DFT results

r2SCAN+D4 gives C18H10Cl2O2Te2 (space group P2_1/c, #14) a directionally averaged hole effective mass (harmonic mean) of 3.017 mₑ.
r2SCAN meta-GGA gives Cl3 Cu1 Mg1 (space group R-3, #148) (remark: doubtful: it relaxed to a cell whose proportions differ from the given one's by over 8%) a directionally averaged hole effective mass (harmonic mean) of 6.652 mₑ.